DFT results

tetragonal SrTiO3(001), SrO-ended, hydroxylated and restructured, bearing OH bridged between two Sr as well as lattice OH, with 1.7 HCl nm⁻² adsorbed, reaction HCl(g) → HCl(surface, split or whole), 1.21 nm² cell by RPBE//r2SCAN+rVV10 (remark: not checked against measurements; a rebuilt layer, which a real surface needn't reach) -> mean reaction energy (from zero up to this coverage) -1.51 eV, mean reaction energy (from 0.8 per nm² up to this coverage) -1.47 eV
iridium oxide (IrO2) [P42/mnm, no. 136], K diffusion by exchange with a vacancy, on Ir's site, paired with a vacancy of Ir by r²SCAN (remark: this method missed its lab check; a structure wasn't relaxed in its final electronic state; an upper bound) -> activation energy of diffusion at a fixed vacancy concentration 4.14 eV